First-principles data

Formula  Symmetry  Method  Result
rhombohedral Mg4Pd5Sn6  R3m, rhombohedral  r²SCAN  4d orbital population per Pd atom (occupied states) 9.4; occupied Pd 4d band center relative to the Fermi level -3.55 eV; 5s orbital population per Sn atom (occupied states) 1.5; occupied Sn 5s band center relative to the Fermi level -7.39 eV; 5p orbital population per Sn atom (occupied states) 2.9; occupied Sn 5p band center relative to the Fermi level -2.87 eV
hexagonal Co3GeSi2  P6/mmm, hexagonal  r²SCAN  3p orbital population per Si atom (occupied states) 2.8; occupied Si 3p band center relative to the Fermi level -4.50 eV
tetragonal Zr4CoGe  P4/mcc, tetragonal  r²SCAN  4p orbital population per Ge atom (occupied states) 3.0; occupied Ge 4p band center relative to the Fermi level -2.84 eV
Ba2Zn4Ge3Bi  P-4m2  r²SCAN  4p orbital population per Ge atom (occupied states) 3.9; occupied Ge 4p band center relative to the Fermi level -2.50 eV; 6s orbital population per Bi atom (occupied states) 1.9; occupied Bi 6s band center relative to the Fermi level -11.28 eV; 6p orbital population per Bi atom (occupied states) 4.0; occupied Bi 6p band center relative to the Fermi level -3.25 eV
cubic V6CoRh  Pm-3, cubic  r²SCAN  3d orbital population per V atom (occupied states) 4.0; occupied V 3d band center relative to the Fermi level -1.87 eV; 3d orbital population per Co atom (occupied states) 7.8; occupied Co 3d band center relative to the Fermi level -2.33 eV; 4d orbital population per Rh atom (occupied states) 8.2; occupied Rh 4d band center relative to the Fermi level -3.91 eV
monoclinic Ba8Zn2Ga  C2/m, monoclinic  r²SCAN  5p orbital population per Ba atom (occupied states) 6.0; occupied Ba 5p band center relative to the Fermi level -14.45 eV; 3d orbital population per Zn atom (occupied states) 10; occupied Zn 3d band center relative to the Fermi level -7.01 eV; 4s orbital population per Ga atom (occupied states) 1.7; occupied Ga 4s band center relative to the Fermi level -5.45 eV
Sc3CrAl3Si2  P-62m  r²SCAN  3d orbital population per Sc atom (occupied states) 1.9; occupied Sc 3d band center relative to the Fermi level -2.21 eV; 3d orbital population per Cr atom (occupied states) 5.2; occupied Cr 3d band center relative to the Fermi level -2.17 eV; 3p orbital population per Al atom (occupied states) 2.4; occupied Al 3p band center relative to the Fermi level -3.65 eV
orthorhombic CeFeO3  Pnma, orthorhombic  r2SCAN+U  5d orbital population per Ce atom (occupied states) 1.2; occupied Ce 5d band center relative to the valence band maximum -4.98 eV; 4f orbital population per Ce atom (occupied states) 1.2; occupied Ce 4f band center relative to the valence band maximum -0.44 eV; 3d orbital population per Fe atom (occupied states) 5.7; occupied Fe 3d band center relative to the valence band maximum -7.47 eV
La2Zn4GaSi3  P-4m2  r²SCAN  4s orbital population per Ga atom (occupied states) 1.4; occupied Ga 4s band center relative to the Fermi level -6.66 eV; 4p orbital population per Ga atom (occupied states) 2.5; occupied Ga 4p band center relative to the Fermi level -3.54 eV; 3p orbital population per Si atom (occupied states) 3.5; occupied Si 3p band center relative to the Fermi level -3.47 eV
NaCl-type americium mononitride  -  r²SCAN  6d orbital population per Am atom (occupied states) 1.4; occupied Am 6d band center relative to the Fermi level -2.60 eV; 5f orbital population per Am atom (occupied states) 6.3; occupied Am 5f band center relative to the Fermi level -0.72 eV; 2p orbital population per N atom (occupied states) 3.8; occupied N 2p band center relative to the Fermi level -2.68 eV
K2CeBr4Cl2  C2/m  r2SCAN+rVV10  3p orbital population per K atom (occupied states) 6.0; occupied K 3p band center relative to the valence band maximum -12.04 eV; 5d orbital population per Ce atom (occupied states) 2.1; 4f orbital population per Ce atom (occupied states) 1.0; occupied Ce 4f band center relative to the valence band maximum -0.77 eV; 4p orbital population per Br atom (occupied states) 5.4
trigonal Cr5Se6  P-31c, trigonal  r²SCAN  3d orbital population per Cr atom (occupied states) 4.8; occupied Cr 3d band center relative to the Fermi level -2.56 eV; 4p orbital population per Se atom (occupied states) 4.7; occupied Se 4p band center relative to the Fermi level -4.01 eV
monoclinic CaAg2(SeO3)2  C2/m, monoclinic  r²SCAN  4d orbital population per Ag atom (occupied states) 9.9; occupied Ag 4d band center relative to the valence band maximum -1.75 eV; 4p orbital population per Se atom (occupied states) 2.2; occupied Se 4p band center relative to the valence band maximum -5.24 eV; 2p orbital population per O atom (occupied states) 5.0; occupied O 2p band center relative to the valence band maximum -3.04 eV
monoclinic K3ErSc2S6  C2/m, monoclinic  r²SCAN  3p orbital population per K atom (occupied states) 6.0; occupied K 3p band center relative to the valence band maximum -13.11 eV; 5d orbital population per Er atom (occupied states) 1.8; 3d orbital population per Sc atom (occupied states) 1.5; 3p orbital population per S atom (occupied states) 5.0; occupied S 3p band center relative to the valence band maximum -1.71 eV
Pt2VAl  P4/mmm  r²SCAN  5d orbital population per Pt atom (occupied states) 9.0; occupied Pt 5d band center relative to the Fermi level -4.55 eV; 3d orbital population per V atom (occupied states) 3.8; occupied V 3d band center relative to the Fermi level -1.74 eV; 3p orbital population per Al atom (occupied states) 2.3; occupied Al 3p band center relative to the Fermi level -5.53 eV
tetragonal Zr6CoNi  I4/mmm, tetragonal  r²SCAN  4d orbital population per Zr atom (occupied states) 3.2; occupied Zr 4d band center relative to the Fermi level -1.58 eV; 3d orbital population per Co atom (occupied states) 7.8; occupied Co 3d band center relative to the Fermi level -2.33 eV; 3d orbital population per Ni atom (occupied states) 8.8; occupied Ni 3d band center relative to the Fermi level -2.25 eV
tetragonal Ir2FeGa  P4/mmm, tetragonal  r²SCAN  5d orbital population per Ir atom (occupied states) 8.1; occupied Ir 5d band center relative to the Fermi level -3.60 eV; 3d orbital population per Fe atom (occupied states) 6.4; occupied Fe 3d band center relative to the Fermi level -4.17 eV; 4s orbital population per Ga atom (occupied states) 1.1; occupied Ga 4s band center relative to the Fermi level -8.59 eV
trigonal FeAlF6  P-31c, trigonal  r2SCAN+U  3d orbital population per Fe atom (occupied states) 5.5; occupied Fe 3d band center relative to the valence band maximum -4.79 eV; 3p orbital population per Al atom (occupied states) 0.5; occupied Al 3p band center relative to the valence band maximum -3.28 eV; 2p orbital population per F atom (occupied states) 5.7; occupied F 2p band center relative to the valence band maximum -1.91 eV
monoclinic Cs2Zn3I8  Cm, monoclinic  r2SCAN+rVV10  5p orbital population per Cs atom (occupied states) 6.0; occupied Cs 5p band center relative to the valence band maximum -7.37 eV; 3d orbital population per Zn atom (occupied states) 10; occupied Zn 3d band center relative to the valence band maximum -6.20 eV; 5p orbital population per I atom (occupied states) 5.6; occupied I 5p band center relative to the valence band maximum -1.40 eV
Mg2Ag8Au  C2/m  r²SCAN  4d orbital population per Ag atom (occupied states) 9.9; occupied Ag 4d band center relative to the Fermi level -4.97 eV; 5d orbital population per Au atom (occupied states) 9.8; occupied Au 5d band center relative to the Fermi level -4.31 eV
tetragonal NbRhIrGa  I-4m2, tetragonal  r²SCAN  4s orbital population per Ga atom (occupied states) 1.1; occupied Ga 4s band center relative to the Fermi level -8.00 eV; 4p orbital population per Ga atom (occupied states) 2.3; occupied Ga 4p band center relative to the Fermi level -4.28 eV
GaUI6  C2/m  r2SCAN+rVV10  4s orbital population per Ga atom (occupied states) 1.7; occupied Ga 4s band center relative to the valence band maximum -4.10 eV; 4p orbital population per Ga atom (occupied states) 1.4; 6d orbital population per U atom (occupied states) 2.5; 5f orbital population per U atom (occupied states) 2.9; occupied U 5f band center relative to the valence band maximum -1.03 eV
tetragonal Mg2PtCu  P4/mmm, tetragonal  r²SCAN  5d orbital population per Pt atom (occupied states) 9.4; occupied Pt 5d band center relative to the Fermi level -3.49 eV; 3d orbital population per Cu atom (occupied states) 9.9; occupied Cu 3d band center relative to the Fermi level -3.13 eV
Mn3Ga2Al2  C2/m  r²SCAN  3d orbital population per Mn atom (occupied states) 5.8; occupied Mn 3d band center relative to the Fermi level -2.48 eV; 4s orbital population per Ga atom (occupied states) 1.1; occupied Ga 4s band center relative to the Fermi level -7.04 eV; 4p orbital population per Ga atom (occupied states) 2.5; occupied Ga 4p band center relative to the Fermi level -3.94 eV